First-principles data

amorphous GaZnO_x (Ga/Zn = 1/1), O atom (bonded to 4 Zn; 3.06 Å from the defect) at interstitial H (charge +1; as a hydroxyl; nearest metals Zn at 2.2 Å, Ga at 2.3 Å, Zn at 2.4 Å, Zn at 2.6 Å and Ga at 2.6 Å) by HSE06 on r2SCAN geometries (remark: such values missed their lab check; a learned potential made the glass) → quadrupole coupling C_Q of ¹⁷O 1.85 MHz
amorphous Ga-Zn oxide (Ga:Zn = 2:1), O atom (bonded to 2 Ga and 1 Zn; 3.94 Å from the defect) at an O vacancy with one H 2.6 Å away (charge -1; as H on metal; the missing O was bonded to 3 Ga; the metals nearest to the vacant site are Ga at 1.4 Å, Ga at 1.6 Å, Ga at 2.2 Å, Ga at 3.4 Å and Zn at 3.4 Å) by r2SCAN meta-GGA (remark: such values missed their lab check; a learned potential made the glass; metals trap two of the electrons; the sign means little, as η is near 1) → quadrupole coupling C_Q of ¹⁷O 4.04 MHz, field-gradient asymmetry η 0.96